Computed values

Crystal, Case, Theory, ²⁷Al nuclear quadrupole coupling constant (NQCC) [MHz], Spin-up minus spin-down electron count in the atom's Voronoi cell [electrons]
alpha-alumina, "gallium dopant on an aluminum site paired with an yttrium dopant on an aluminum site (Ga_{Al}–Y_{Al}), charge +1, spin 1/2, about C1 symmetry, nucleus: Al with 6 O at 1.83 to 1.95 Å, 1.93 Å from the atom with the most spin", PBEsol on HSE06 geometries, 2.50, -0.002